Calculated properties

orthorhombic hafnium oxide (HfO2) in Pca21, #29, pair made of C replacing O and a vacancy on the O sublattice, charge state -4, 3-fold coordinated O site, C1 symmetry
functional: HSE06 at r2SCAN's lattice
mean distance from C to 3 Hf neighbours (for the defect's C): 2.076 Å